* MgMnS4Ti [Imma]: DFT (r2SCAN) E_f -1.37 eV atom⁻¹
* GeNV3 [Cmcm], ISPIN = 1: DFT (r2SCAN) density 6.78 g/cc, cohesive energy Ec 5.34 eV atom⁻¹, Fermi-level density of states 0.737 per eV per atom
* chalcopyrite CuInSe2 [I-42d], (110) surface: RPBE RPBE-calculated adsorption energy E_ads for OH 0.60 eV, RPBE-calculated adsorption energy E_ads for OOH 3.98 eV, E_ads(OH) − E_ads(OOH) (RPBE) -3.383 eV
* GaAl3As4 [I-43m]: hybrid DFT (HSE06) calculated lowest direct bandgap 2.08 eV; vs expt.: Ga0.25Al0.75As (alloy, F-43m): smallest direct gap 2.42 eV (300 K, Schottky barrier photoresponse)
* Mg40N32PbZn7 [Imm2]: r²SCANh atomic volume 12.3 Å^3/atom
* Na2Y(CO3)F3 [Pbca]: r²SCAN+rVV10 atomic volume 11.8 Å^3/atom
* SbTi8 [R-3]: DFT (r2SCAN) average vacancy-set energy 1.72 eV
* BaF6NaY [P3]: hybrid DFT (HSE06) calculated lowest direct bandgap 9.25 eV, bandgap calculated with spin–orbit coupling (SOC) 9.00 eV
* MgO6Sr2Te [C2/m]: DFT (r2SCAN) atomic volume 12.4 Å^3/atom
* GaS3Te2Y6 [C2/m], neutral Ga vacancy defect: r²SCAN+rVV10 ΔM_tot per vacancy 0.00 μB
* Cu2GeSSe2 [Cmc2_1]: HSE06+D3 atomic volume 19.8 Å^3/atom
* AlN3SiSr [Cc]: DD-r²SCANH with spin-orbit coupling calculated VBM–CBM gap 5.43 eV
* Ca2MoO4 [Pbca]: r²SCAN+U theoretical specific capacity for lithium insertion 108 mAh/g
* FeSe2 [Pa-3]: hybrid DFT (HSE06) calculated lowest direct bandgap 1.58 eV
* MnNaO6Si2 clinopyroxene: r²SCAN+U bulk modulus B 129 GPa
* CdSe [P4/nmm]: r²SCAN+rVV10 E_f -0.58 eV atom⁻¹; vs expt.: CdSe (P63mc): formation enthalpy -136.1 kJ/mol, or -0.7053 eV/atom (298 K)